## intermetallic Hf₃CuAu₂Al₃ (space group No. 189), element: Au
PBEsol, harmonic results
1D u_rms (Au, 298 K, PBEsol): 0.068 angstrom

## scandium gold germanide ScAuGe (space group No. 186), element: Au
PBEsol, harmonic results
1D u_rms (Au, 298 K, PBEsol): 0.089 angstrom

## lanthanum gold silicide LaAu₂Si₂ (space group No. 139), element: Au
PBEsol, harmonic results
1D u_rms (Au, 298 K, PBEsol): 0.097 angstrom

## intermetallic PaAu₂Al₂ (space group No. 139), element: Au
PBEsol, harmonic results
1D u_rms (Au, 298 K, PBEsol): 0.094 angstrom